Calculated properties

- bare hexagonal La2O3(0001), surface O atom (bonded to 3 La, and to Mo of the adsorbate; 0.1 Å below the adsorbate-free surface's top heavy atom) beside the adsorbed product of the step MoO2Cl2 → MoO2Cl* + Cl*, coverage 0.83 per nm²: r2SCAN ΔSCF on r2SCAN+rVV10 geometries (remark: its lab check passed, but had no case like this; the substrate's O line converged slowly; the product may have lower forms) O 1s BE shift from the substrate line (initial-state part only) 0.22 eV
- low-cristobalite SiO$_2$ (101) facet terminated by single silanols at 4.9/nm², O atom (in C3H9O3Si; bonded to O and Si; accepting an H bond from O) of the adsorbed product of the step O-SiMe3* + O3 → O-SiMe2(OOOMe)* (earlier: SiMe3(NMe2) binds at O-H and loses NMe2 as HNMe2), surface coverage 0.61 nm⁻²: r2SCAN ΔSCF on r2SCAN+rVV10 geometries (remark: not checked against measurements; the product may have lower forms) initial-state term of ΔE$_B$(O 1s) relative to O bonded to O in gaseous O$_3$ -0.97 eV
- hydroxylated (-111) surface of monoclinic HfO$_2$ with 2.3 terminal and 2.3 bridging OH groups per nm², O atom (bonded to Ru, and to Hf of the surface; one of 2 alike) of intact adsorbed RuO4, surface coverage 0.76 nm⁻²: r2SCAN ΔSCF on r2SCAN+rVV10 geometries (remark: its lab check passed, but had no case like this) O 1s BE shift from the substrate line (initial-state part only) 1.24 eV
- bare alpha-Al$_2$O$_3$ (0001), surface O atom (bonded to 3 Al, and to Cl of the adsorbate; 0.1 Å below the adsorbate-free surface's top heavy atom) beside reacted Cl2 (split into Cl (on O) and Cl (on Al)), surface coverage 0.73 nm⁻²: r2SCAN ΔSCF on r2SCAN+rVV10 geometries (remark: its lab check passed, but had no case like this; other products may be lower) O 1s BE shift from the substrate line (initial-state part only) 3.00 eV